Simulation summary

Within PBEsol, the (11-20) surface of HfZrCN (R3m) (8.1 Å film) is found to have a mean nearest-neighbour distance of 2.183 Å, a vertical distance between the film's topmost and bottommost nuclei of 6.458 Å and a smallest interatomic separation of 2.114 Å.

the RuNi (100) surface (C2/m) (8.3 Å slab) was studied in PBE, where its density of states within about 0.2 eV of the Fermi energy equals 1.386 states/eV per atom.

Pb8SSe3Te4 (C2/m) was studied in r2SCAN, where its computed largest energy gap near the Fermi level equals 0.868 eV and its computed energy gap between occupied and unoccupied states equals 0.868 eV.

Within LAK, the Ag2Se (100) surface (Cmcm) (9.0 Å slab) is found to have a VBM depth below vacuum of 5.7 eV.